DyNi2P2 (space group I4/mmm), (116) surface, no spin / r²SCAN / workfunction 3.86 eV
scheelite-type samarium vanadate / HSE / theoretical density 5.93 g/cm^3 / signed distance to the hull of all other phases (positive above) 44 meV per atom
Ba3(AsO4)2 (space group R-3m), (0001) surface / r²SCAN / E_surf 0.51 J m-2
monoclinic Ag₁₃Zn₂ (space group C2/m) / r²SCAN+rVV10 / mean atomic volume 16.5 A^3/atom
rhombohedral BiAlO₃ (101̄4) surface / r²SCAN / E_surf 1.20 J m-2
chalcopyrite MgSnAs₂ (110) surface (space group I4̄2d), against: GaAs / band alignment in G0W0 (on r²SCAN's bands) / quasiparticle ionisation energy (IE) from G_0W_0 5.97 eV / EA (G0W0) 4.61 eV / conduction-band discontinuity ΔEC with respect to GaAs (one-shot GW) -0.45 eV / hole barrier height Φh from GaAs (G0W0) 0.23 eV / G0W0 limiting barrier height from GaAs -0.45 eV
tetragonal SrIrAl₄Si₂ (space group P4/mmm) / r²SCAN / bulk modulus B0 99 GPa
tetragonal Ag₂HgSiTe₄ (space group I4̄2m), Ag-site Rh (Rh_Ag) / the study of a defect (r²SCAN+rVV10, along one configuration coordinate) / full width at half-maximum (FWHM) of the defect-related PL band at room temperature 0.21 eV / HR factor of the defect 9.1
orthorhombic Ba₄Cu₂Si₂₁ (space group Ama2) / r²SCAN / net magnetic moment μ 0.00 μB per atom
Ni₃In₂Se₂ shandite / r²SCAN+rVV10 / elongation ratio of the Wulff shape 1 / particle flatness (Wulff model) 1.35 / percentage area of the main crystallographic form in the equilibrium habit 36 % / area-weighted mean surface energy from the Wulff construction 0.922 J m-2 / formation energy of a 5 nm nanoparticle -0.247 eV/atom / sphericity of the Wulff shape 0.92
monoclinic RuGe₂ (space group C2/m) / GGA-PBEsol / bulk modulus B0 162 GPa
orthorhombic Mg₆Ge₂Si (space group Immm) / r²SCAN / ΔE for the lowest-energy site swap of two unlike atoms 0.00 eV
AuSi15C16 (space group Cm) / r²SCAN / bulk modulus B0 220 GPa
orthorhombic RbFe₂Se₃ (space group Cmcm) / r²SCAN / theoretical density 4.43 g/cm^3 / signed distance to the hull of all other phases (positive above) -35 meV per atom / crystal binding energy relative to isolated atoms 3.75 eV/atom
LaY3Mn4Si4 (space group P4mm) / r²SCAN / surface energy γ of the lowest-energy face in its most stable termination 1.32 J m-2 / work function of the most stable termination of the lowest-energy surface 3.14 eV
Na3Mg2SbS6 (space group C2/m) / r²SCAN+rVV10 / theoretical density 3.01 g/cm^3 / signed distance to the hull of all other phases (positive above) -18 meV per atom / crystal binding energy relative to isolated atoms 3.57 eV/atom